DFT results

* a-HfO2 with an OH site density of 6.7 sites/nm², reaction O-H* + HfCl4 → O-HfCl3* + HCl at a full inhibitor layer of butyl(dimethylamino)dimethylsilane (bound by SiMe2(nBu)(NMe2) + H* → SiC6H15* + C2H7N; 2.5 per nm²), 1.19 nm² cell: HSE06-D3(BJ)//r2SCAN+rVV10 (remark: not checked against measurements; one patch of a glass that a learned potential made; other bonds change too) adsorbed-product state energy with respect to the isolated reactants 0.10 eV